Simulation summary

PET-OMAD-S (machine-learned potential) gives MgBeZn<sub>2</sub>S<sub>4</sub> (No. 160) an elastic constant C44 of 25.38 GPa, a Poisson's ratio (Hill average) of 0.313, a longitudinal speed of sound in a polycrystal of 5.933 km/s, a transverse speed of sound in a polycrystal of 3.098 km/s and an elastic Debye temperature of 388.6 K.

PET-OMAD-S (machine-learned potential) gives ordered PbSnS<sub>1.5</sub>Se<sub>0.5</sub> (No. 166) an elastic constant C44 of 45.69 GPa, a Poisson's ratio (Hill average) of 0.299, a longitudinal speed of sound in a polycrystal of 3.551 km/s, a transverse speed of sound in a polycrystal of 1.901 km/s and an elastic Debye temperature of 215.2 K.

MACE-MPA-0+D3(BJ) (machine-learned potential) gives RbK2OCl (P4/mbm) an elastic constant C44 of 10.67 GPa, a Poisson's ratio (Hill average) of 0.281, a longitudinal speed of sound in a polycrystal of 4.020 km/s, a transverse speed of sound in a polycrystal of 2.217 km/s and an elastic Debye temperature of 242.9 K.

SevenNet-0 (machine-learned potential) gives ZnBi<sub>2</sub>TiO<sub>6</sub> (No. 146) an elastic constant C44 of 23.49 GPa, a Poisson's ratio (Hill average) of 0.360, a longitudinal speed of sound in a polycrystal of 3.754 km/s, a transverse speed of sound in a polycrystal of 1.754 km/s and an elastic Debye temperature of 248.6 K.

PBEsol predicts that In<sub>2</sub>Ga<sub>4</sub>P<sub>3</sub>As<sub>3</sub> (No. 156) has an elastic constant C44 of 34.35 GPa, a Poisson's ratio (Hill average) of 0.263, a Vickers hardness (empirical estimate) of 5.849 GPa, a longitudinal speed of sound in a polycrystal of 4.938 km/s, a transverse speed of sound in a polycrystal of 2.799 km/s and an elastic Debye temperature of 325.2 K.

SevenNet-l3i5 (machine-learned potential) predicts that SrLuZn2Ga2 (P-3m1) has an elastic constant C44 of 20.71 GPa, a Poisson's ratio (Hill average) of 0.311, a longitudinal speed of sound in a polycrystal of 3.590 km/s, a transverse speed of sound in a polycrystal of 1.879 km/s and an elastic Debye temperature of 222.7 K.

PET-MAD-S 1.6 (machine-learned potential) gives Mo<sub>4</sub>MgGeC<sub>2</sub> (No. 187) an elastic constant C44 of 88.97 GPa, a Poisson's ratio (Hill average) of 0.253, a longitudinal speed of sound in a polycrystal of 5.731 km/s, a transverse speed of sound in a polycrystal of 3.294 km/s and an elastic Debye temperature of 453.2 K.

PBEsol predicts that half-Heusler ZrPdGe (No. 216) has an elastic constant C44 of 74.94 GPa, a Poisson's ratio (Hill average) of 0.320, a longitudinal speed of sound in a polycrystal of 5.306 km/s, a transverse speed of sound in a polycrystal of 2.728 km/s and an elastic Debye temperature of 341.8 K.

PET-OMat-S+D3(BJ) (machine-learned potential) predicts that HgZn2S3 (P63mc) has an elastic constant C44 of 23.67 GPa, a Poisson's ratio (Hill average) of 0.331, a longitudinal speed of sound in a polycrystal of 4.315 km/s, a transverse speed of sound in a polycrystal of 2.168 km/s and an elastic Debye temperature of 260.5 K.

PET-OMat-S (machine-learned potential) gives Hf<sub>2</sub>Mn (No. 139) an elastic constant C44 of 14.04 GPa, a Poisson's ratio (Hill average) of 0.392, a longitudinal speed of sound in a polycrystal of 3.460 km/s, a transverse speed of sound in a polycrystal of 1.461 km/s and an elastic Debye temperature of 187.8 K.

Stillinger-Weber (force field) gives ordered HgSe<sub>0.2</sub>Te<sub>0.8</sub> (No. 119) an elastic constant C44 of 18.32 GPa, a Poisson's ratio (Hill average) of 0.346, a longitudinal speed of sound in a polycrystal of 2.807 km/s, a transverse speed of sound in a polycrystal of 1.361 km/s and an elastic Debye temperature of 142.6 K.

PET-MAD-S 1.6 (machine-learned potential) predicts that Rb<sub>2</sub>InScS<sub>4</sub> (No. 164) has an elastic constant C44 of 25.34 GPa, a Poisson's ratio (Hill average) of 0.269, a longitudinal speed of sound in a polycrystal of 4.731 km/s, a transverse speed of sound in a polycrystal of 2.659 km/s and an elastic Debye temperature of 301.8 K.

LDA gives PtN<sub>2</sub>O<sub>2</sub> (No. 166) (remark: doubtful: it relaxed to a cell whose proportions differ from the given one's by over 8%) an elastic constant C44 of -0.82 GPa.

PET-MAD-S 1.6 (machine-learned potential) gives Nb<sub>4</sub>AuAlC<sub>2</sub> (No. 187) an elastic constant C44 of 89.47 GPa, a Poisson's ratio (Hill average) of 0.299, a longitudinal speed of sound in a polycrystal of 5.773 km/s, a transverse speed of sound in a polycrystal of 3.091 km/s and an elastic Debye temperature of 419.7 K.

PBEsol predicts that MgCu<sub>2</sub>GeSe<sub>4</sub> (No. 121) has an elastic constant C44 of 31.61 GPa, a Poisson's ratio (Hill average) of 0.341, a longitudinal speed of sound in a polycrystal of 4.342 km/s, a transverse speed of sound in a polycrystal of 2.132 km/s and an elastic Debye temperature of 253.3 K.

PET-OMAD-S (machine-learned potential) predicts that MgCu<sub>2</sub>SnTe<sub>4</sub> (No. 121) has an elastic constant C44 of 20.96 GPa, a Poisson's ratio (Hill average) of 0.345, a longitudinal speed of sound in a polycrystal of 3.501 km/s, a transverse speed of sound in a polycrystal of 1.702 km/s and an elastic Debye temperature of 184.4 K.

Stillinger-Weber (force field) gives Cd4Zn3Te7 (R3m) an elastic constant C44 of 16.80 GPa, a Poisson's ratio (Hill average) of 0.314, a longitudinal speed of sound in a polycrystal of 3.590 km/s, a transverse speed of sound in a polycrystal of 1.871 km/s and an elastic Debye temperature of 197.6 K.

SevenNet-0 (machine-learned potential) predicts that LaMnGa (No. 129) (remark: not the ground state) has an elastic constant C44 of 8.97 GPa, a Poisson's ratio (Hill average) of 0.409, a longitudinal speed of sound in a polycrystal of 2.948 km/s, a transverse speed of sound in a polycrystal of 1.156 km/s and an elastic Debye temperature of 137.9 K.

SevenNet-l3i5+D3(BJ) (machine-learned potential) gives K<sub>2</sub>NaAuO (No. 123) an elastic constant C44 of 16.15 GPa, a Poisson's ratio (Hill average) of 0.256, a longitudinal speed of sound in a polycrystal of 3.317 km/s, a transverse speed of sound in a polycrystal of 1.899 km/s and an elastic Debye temperature of 215.4 K.

PET-OMat-S (machine-learned potential) gives YRuRh2C (P4/mmm) an elastic constant C44 of 119.3 GPa, a Poisson's ratio (Hill average) of 0.281, a longitudinal speed of sound in a polycrystal of 5.999 km/s, a transverse speed of sound in a polycrystal of 3.312 km/s and an elastic Debye temperature of 451.4 K.

PET-MAD-S 1.6+D3(BJ) (machine-learned potential) predicts that Na<sub>3</sub>HCl<sub>2</sub> (No. 164) has an elastic constant C44 of 18.94 GPa, a Poisson's ratio (Hill average) of 0.227, a longitudinal speed of sound in a polycrystal of 4.741 km/s, a transverse speed of sound in a polycrystal of 2.819 km/s and an elastic Debye temperature of 347.0 K.

PET-OMat-S (machine-learned potential) predicts that Ni4SiAs3 (P-6m2) has an elastic constant C44 of 68.07 GPa, a Poisson's ratio (Hill average) of 0.359, a longitudinal speed of sound in a polycrystal of 5.258 km/s, a transverse speed of sound in a polycrystal of 2.465 km/s and an elastic Debye temperature of 343.1 K.

PET-OMat-S (machine-learned potential) predicts that BeZnSnPbBi4 (I-4) has an elastic constant C44 of 20.79 GPa, a Poisson's ratio (Hill average) of 0.308, a longitudinal speed of sound in a polycrystal of 2.719 km/s, a transverse speed of sound in a polycrystal of 1.433 km/s and an elastic Debye temperature of 146.4 K.

SevenNet-l3i5 (machine-learned potential) predicts that Be2CdZn2Te5 (R3m) has an elastic constant C44 of 16.45 GPa, a Poisson's ratio (Hill average) of 0.313, a longitudinal speed of sound in a polycrystal of 3.620 km/s, a transverse speed of sound in a polycrystal of 1.888 km/s and an elastic Debye temperature of 206.6 K.